Calculated properties

crystal  symmetry  method  result
Y2HfCo  Pnma  DFT-r2SCAN  field gradient Vzz (Y) -6.11 ×10²¹ V/m²; field gradient's asymmetry (Y) 0.53; field gradient Vzz (Hf) -15.2 ×10²¹ V/m²; field gradient's asymmetry (Hf) 0.29; quadrupole coupling size (Hf) 1235 MHz; highest NQR line (Hf) 262 MHz
Ni1 P1 V1  No. 189  DFT-r2SCAN  largest spin moment within a sphere 1.31 μB
Fe1 Mo2 Pt1  No. 123  DFT-r2SCAN  mean spins with what they induce (Fe) 1.83 μB
Au1 Ba1 Se1 Te2 Y1  No. 63  r²SCAN+rVV10  mean Bader charge (Ba) 1.41 e; mean Bader charge (Y) 1.90 e; mean Bader charge (Au) -0.32 e; mean Bader charge (Te) -1.00 e; mean Bader charge (Se) -1.00 e
Co4InSn6  I-42m  DFT-r2SCAN  states at Fermi level with spin-orbit coupling 0.45 per eV per atom
Am2 O5 Ra1 Zn1  No. 140  DFT-r2SCAN  site moments (Am) 5.38 μB
Cu2 Hf1 Se2 Te1  No. 12  DFT-r2SCAN  elastic constant (C46) 0.7 GPa
Al2 Pt1 Ru1  No. 123  DFT-r2SCAN  states at the Fermi level per eV per atom of its element (Ru 4d) 0.21; states at the Fermi level per eV per atom of its element (Pt 5d) 0.083; states at the Fermi level per eV per atom of its element (Al 3p) 0.085